[DFT-LDA] zinc-blende ZnS (space group No. 216): highest zone-centre vibration of the computed cell = 336.1 cm⁻¹
[GGA-PBE] La3GdPt4Bi4 (space group No. 215): highest zone-centre vibration of the computed cell = 141.8 cm⁻¹, largest spin moment on one atom = 6.958 μB, energy of mixing from GdPtBi and LaPtBi in the F-43m structure = 4.036 meV/atom
[GGA-PBEsol] Sr2PbHfO6 (space group No. 225): highest zone-centre vibration of the computed cell = 811.8 cm⁻¹
[PET-OMAD-S+D3(BJ) (machine-learned potential)] Al2TaVO8 (space group No. 82): highest zone-centre vibration of the computed cell = 830.7 cm⁻¹
[SevenNet-l3i5 (machine-learned potential)] ordered Si0.375Ge0.625 (space group No. 215): highest zone-centre vibration of the computed cell = 343.4 cm⁻¹, energy of mixing from Si and Ge in the Fd-3m structure = 9.610 meV/atom
[GGA-PBEsol] WTeMo2O12 (space group P4): highest zone-centre vibration of the computed cell = 1040 cm⁻¹
[MACE-MPA-0 (machine-learned potential)] geikielite (magnesium titanium trioxide): highest zone-centre vibration of the computed cell = 698.1 cm⁻¹
[MACE-MPA-0 (machine-learned potential)] Li2CS3 (space group No. 15) (remark: doubtful: it relaxed to a cell whose proportions differ from the given one's by over 8%): highest zone-centre vibration of the computed cell = 904.5 cm⁻¹